DFT results

Crystal & Symmetry & System & Functional & Remark & Result \\
\hline
LaAuCd & P-62m & r2SCAN-optimized geometry & HSE06 + Boltzmann transport with a constant mean free path & the same calculation in r2SCAN missed its lab check; a component's sign depends on the scattering that is assumed & initial slope dρ_H/dB of the ordinary Hall resistivity for B ∥ a at 295 K (negative if electron-like) 0.468 ×10⁻¹⁰ m³/C; low-field ordinary Hall coeff. (295 K, B ∥ c, n-type negative) 4.47 ×10⁻¹⁰ m³/C; direction-averaged ordinary low-field Hall coefficient RH at 295 K (negative for electrons) 1.80 ×10⁻¹⁰ m³/C \\
HfRh3B & Pm-3m & - & r2SCAN + Boltzmann transport with electron-phonon scattering & this method missed its lab check on Hall coefficients for a constant mean free path; its Fermi surface is small, so slight doping could change this greatly; it has a gap, or nearly one, in some functional, so may be no metal; may not be converged & ordinary Hall coefficient R0 in the weak-field limit at 295 K (negative for electron-like carriers) 18.4 ×10⁻¹⁰ m³/C; phonon-limited μH(295 K) 24 cm²/Vs \\
BaIr2Si2 & P21/c & structure optimized with r2SCAN, axes chosen so that a > c > b & r2SCAN + SOC + Boltzmann transport with a constant relaxation time & the same calculation in r2SCAN missed its lab check on Hall coefficients for a constant mean free path; so anisotropic that a polycrystal's value can lie far from the mean & direction-averaged ordinary low-field Hall coefficient RH at 295 K (negative for electrons) 1.53 ×10⁻¹⁰ m³/C \\
alpha′-Ag3In & Pm-3m & - & PBEsol + Boltzmann transport with electron-phonon scattering & the same calculation in r2SCAN missed its lab check on Hall coefficients for a constant mean free path; may not be converged & ordinary Hall coefficient R0 in the weak-field limit at 295 K (negative for electron-like carriers) -0.099 ×10⁻¹⁰ m³/C; phonon-limited μH(295 K) 2.0 cm²/Vs \\
HfOsP & P-62m & r2SCAN-optimized geometry & PBEsol + Boltzmann transport with a constant relaxation time & the same calculation in r2SCAN missed its lab check on Hall coefficients for a constant mean free path; a component's sign depends on the scattering that is assumed; so anisotropic that a polycrystal's value can lie far from the mean & initial slope dρ_H/dB of the ordinary Hall resistivity for B ∥ a at 295 K (negative if electron-like) -0.914 ×10⁻¹⁰ m³/C; low-field ordinary Hall coeff. (295 K, B ∥ c, n-type negative) 15.9 ×10⁻¹⁰ m³/C; direction-averaged ordinary low-field Hall coefficient RH at 295 K (negative for electrons) 4.69 ×10⁻¹⁰ m³/C \\
ZrCuSiAs & P4/nmm & r2SCAN-optimized geometry & HSE06 + Boltzmann transport with a constant mean free path & the same calculation in r2SCAN missed its lab check; a component's sign depends on the scattering that is assumed; so anisotropic that a polycrystal's value can lie far from the mean & initial slope dρ_H/dB of the ordinary Hall resistivity for B ∥ a at 295 K (negative if electron-like) -10.8 ×10⁻¹⁰ m³/C; low-field ordinary Hall coeff. (295 K, B ∥ c, n-type negative) -0.396 ×10⁻¹⁰ m³/C; direction-averaged ordinary low-field Hall coefficient RH at 295 K (negative for electrons) -7.33 ×10⁻¹⁰ m³/C \\
Zr2Cd & I4/mmm & r2SCAN-optimized geometry & PBEsol + Boltzmann transport with a constant mean free path & the same calculation in r2SCAN missed its lab check; a component's sign depends on the scattering that is assumed & initial slope dρ_H/dB of the ordinary Hall resistivity for B ∥ a at 295 K (negative if electron-like) 3.54 ×10⁻¹⁰ m³/C; low-field ordinary Hall coeff. (295 K, B ∥ c, n-type negative) -0.818 ×10⁻¹⁰ m³/C; direction-averaged ordinary low-field Hall coefficient RH at 295 K (negative for electrons) 2.09 ×10⁻¹⁰ m³/C \\
YAu & Cmcm & r2SCAN-optimized geometry with lattice parameters a < c < b & r2SCAN + Boltzmann transport with a constant relaxation time & this method missed its lab check on Hall coefficients for a constant mean free path; the mean Hall coefficient's sign depends on the scattering that is assumed & initial slope dρ_H/dB of the ordinary Hall resistivity for B ∥ a at 295 K (negative if electron-like) -6.25 ×10⁻¹⁰ m³/C; low-field ordinary Hall constant at 295 K for a field applied along the b direction (positive if hole-like) 0.198 ×10⁻¹⁰ m³/C; low-field ordinary Hall coeff. (295 K, B ∥ c, n-type negative) 5.17 ×10⁻¹⁰ m³/C; direction-averaged ordinary low-field Hall coefficient RH at 295 K (negative for electrons) -0.292 ×10⁻¹⁰ m³/C \\
Mo3Al2C & P4132 & r2SCAN structure & r2SCAN + Boltzmann transport with a constant mean free path & this method missed its lab check & ordinary Hall coefficient R0 in the weak-field limit at 295 K (negative for electron-like carriers) 8.86 ×10⁻¹⁰ m³/C \\
NiAs-type CuSn & - & r2SCAN-optimized geometry & LAK + Boltzmann transport with a constant relaxation time & the same calculation in r2SCAN missed its lab check on Hall coefficients for a constant mean free path & initial slope dρ_H/dB of the ordinary Hall resistivity for B ∥ a at 295 K (negative if electron-like) 0.016 ×10⁻¹⁰ m³/C; low-field ordinary Hall coeff. (295 K, B ∥ c, n-type negative) -0.392 ×10⁻¹⁰ m³/C; direction-averaged ordinary low-field Hall coefficient RH at 295 K (negative for electrons) -0.120 ×10⁻¹⁰ m³/C \\
NbRhSi & Pnma & r2SCAN-relaxed structure, b < a < c & r2SCAN + Boltzmann transport with a constant relaxation time & this method missed its lab check on Hall coefficients for a constant mean free path; the mean Hall coefficient's sign depends on the scattering that is assumed & initial slope dρ_H/dB of the ordinary Hall resistivity for B ∥ a at 295 K (negative if electron-like) -2.57 ×10⁻¹⁰ m³/C; low-field ordinary Hall constant at 295 K for a field applied along the b direction (positive if hole-like) 0.022 ×10⁻¹⁰ m³/C; low-field ordinary Hall coeff. (295 K, B ∥ c, n-type negative) -19.0 ×10⁻¹⁰ m³/C; direction-averaged ordinary low-field Hall coefficient RH at 295 K (negative for electrons) -7.17 ×10⁻¹⁰ m³/C \\
TiCr2 & Fd-3m & r2SCAN-optimized geometry & PBEsol + Boltzmann transport with a constant mean free path & the same calculation in r2SCAN missed its lab check; the mean Hall coefficient's sign depends on the scattering that is assumed & ordinary Hall coefficient R0 in the weak-field limit at 295 K (negative for electron-like carriers) -0.899 ×10⁻¹⁰ m³/C \\
NaTl-type LiGa & - & - & RPBE + Boltzmann transport with electron-phonon scattering & the same calculation in r2SCAN missed its lab check on Hall coefficients for a constant mean free path & ordinary Hall coefficient R0 in the weak-field limit at 295 K (negative for electron-like carriers) 11.5 ×10⁻¹⁰ m³/C; phonon-limited μH(295 K) 33 cm²/Vs \\
HfPtSi & Pnma & r2SCAN structure, axes b < a < c & r2SCAN + SOC + Boltzmann transport with a constant mean free path & the same calculation in r2SCAN missed its lab check; its Fermi surface is small, so slight doping could change this greatly; the mean Hall coefficient's sign depends on the scattering that is assumed & initial slope dρ_H/dB of the ordinary Hall resistivity for B ∥ a at 295 K (negative if electron-like) -131 ×10⁻¹⁰ m³/C; low-field ordinary Hall constant at 295 K for a field applied along the b direction (positive if hole-like) 87.5 ×10⁻¹⁰ m³/C; low-field ordinary Hall coeff. (295 K, B ∥ c, n-type negative) 87.2 ×10⁻¹⁰ m³/C; direction-averaged ordinary low-field Hall coefficient RH at 295 K (negative for electrons) 14.6 ×10⁻¹⁰ m³/C \\
Sr3Tl5 & Cmcm & r2SCAN-relaxed structure, b < a < c & HSE06 + Boltzmann transport with a constant relaxation time & the same calculation in r2SCAN missed its lab check on Hall coefficients for a constant mean free path; a component's sign depends on the scattering that is assumed & initial slope dρ_H/dB of the ordinary Hall resistivity for B ∥ a at 295 K (negative if electron-like) -2.96 ×10⁻¹⁰ m³/C; low-field ordinary Hall constant at 295 K for a field applied along the b direction (positive if hole-like) -3.24 ×10⁻¹⁰ m³/C; low-field ordinary Hall coeff. (295 K, B ∥ c, n-type negative) -1.20 ×10⁻¹⁰ m³/C; direction-averaged ordinary low-field Hall coefficient RH at 295 K (negative for electrons) -2.47 ×10⁻¹⁰ m³/C \\
PtSn4-type IrSn4 & - & r²SCAN meta-GGA geometry, axes labelled b, a, c from longest to shortest & LAK + Boltzmann transport with a constant relaxation time & the same calculation in r2SCAN missed its lab check on Hall coefficients for a constant mean free path & initial slope dρ_H/dB of the ordinary Hall resistivity for B ∥ a at 295 K (negative if electron-like) 3.71 ×10⁻¹⁰ m³/C; low-field ordinary Hall constant at 295 K for a field applied along the b direction (positive if hole-like) 5.80 ×10⁻¹⁰ m³/C; low-field ordinary Hall coeff. (295 K, B ∥ c, n-type negative) 6.00 ×10⁻¹⁰ m³/C; direction-averaged ordinary low-field Hall coefficient RH at 295 K (negative for electrons) 5.17 ×10⁻¹⁰ m³/C \\